First-principles data

Within PBE0, orthorhombic Sm3TaO7 in Cmcm (remark: 4f moments left out) is found to have a total magnetic moment per atom of 0.0 μ_B/atom.